Sc3C2Sb (P63/mmc), neutral C-site vacancy, 36-atom host supercell
functional: DFT-LDA
density of states within about 0.4 eV of the Fermi level: 0.411 states/eV per atom

Au4Ca3 (R-3), Zn-for-Au substitution (site 1 of 3), on 1 of 16 sublattice sites
functional: HISS
density of states within about 0.4 eV of the Fermi level: 0.352 states/eV per atom

Sn3Ir4La2Sb (P-4m2), neutral Sn-site vacancy (4-fold site), 30-atom host supercell
functional: GAM
density of states within about 0.4 eV of the Fermi level: 0.677 states/eV per atom

Sn6Al2Zn8Sr3Ba (Fmm2)
functional: r2SCAN meta-GGA
remark: doubtful
density of states within about 0.4 eV of the Fermi level: 0.209 states/eV per atom

κ-AlCo3C, neutral Co-on-Al antisite, 35-atom host supercell
functional: DFT (PBEsol)
density of states within about 0.4 eV of the Fermi level: 0.852 states/eV per atom
spin polarisation near the Fermi level: -20.90 %
net spin moment of the cell: 4.791 μB
largest spin moment on one atom: 2.179 μB

Zn3MgCa2 (R-3m)
functional: r2SCAN meta-GGA
density of states within about 0.4 eV of the Fermi level: 0.548 states/eV per atom

PtMn2Cr (P4/mmm), neutral Cr-on-Pt antisite, 32-atom host supercell
functional: r2SCAN meta-GGA
remark: doubtful
density of states within about 0.4 eV of the Fermi level: 1.021 states/eV per atom
spin polarisation near the Fermi level: 16.63 %
largest spin moment on one atom: 3.947 μB

Zn5NbHf4 (P4/mmm), neutral Nb-on-Zn antisite (site 2 of 3), 40-atom host supercell
functional: r2SCAN meta-GGA
density of states within about 0.4 eV of the Fermi level: 0.475 states/eV per atom

Ga5N4As (R3m), C-for-N substitution (site 2 of 4), on 1 of 16 sublattice sites
functional: DFT (PBEsol)
density of states within about 0.4 eV of the Fermi level: 0.094 states/eV per atom

TiNbAlN (P-6m2), neutral Ti interstitial, 32-atom cell
functional: HSE06 hybrid DFT
density of states within about 0.4 eV of the Fermi level: 0.383 states/eV per atom

Ti4Ni3 (R-3), W substituting for Ti (site 1 of 3), 1 in 16
functional: DFT-LDA
density of states within about 0.4 eV of the Fermi level: 1.263 states/eV per atom

Al2AuPtCa (P4/nmm)
functional: HSE03
density of states within about 0.4 eV of the Fermi level: 0.448 states/eV per atom